When Zn₂InNO₂ in #36 is calculated with vdW-DF-cx, the V/N is 13.3 Å³/atom.

We ran r²SCAN on MgNiO₂ in #141 (+2% biaxial strain in the (001) plane) (remark: not the ground state) and found that its V/N is 9.5 Å³/atom.